Computed values

Within an optimally tuned hybrid (PBE-based), SrCuScTe3 (Cmcm, no. 63) is found to have a tuned share of exact exchange at short range of 33.1 % and a spread of the Wannier function that it's tuned on of 3.09 Å².
Mg4Co8Si16O39(CN)F9 (P1) was studied in r²SCAN+U+rVV10, where its density equals 2.83 g/cm³.
The (111) surface of Ba4Ti3TaO12 (P4/mmm) was studied in DFT-r2SCAN, where its surface energy equals 1.11 J/m².
Within DFT-r2SCAN, Fe2GaGe (P4/mmm, no. 123) is found to have a net moment of 0.00 μB per atom.